At the optPBE-vdW level, CaMg₂AsSb (space group P3m1, No. 156) shows an energy of formation of -0.87 eV per atom.